a shorted capacitor of polar (Pca21) Hf0.5Zr0.5O2 (001) between Nb-ended NbN(111) electrodes, 8 cation planes thick, ordered alloy, rock-salt NbN strained to fit the film, abrupt single-domain model, polarization counted from cubic fluorite, polarized from bottom to top, with one O moved from the film's outermost layer into the electrode at the top interface, one per 79 Å², neutral cell / r2SCAN+rVV10 (remark: not checked against measurements; an electrode reconstructed) / relaxed nearest-neighbour distance from the displaced O to N: 2.82 Å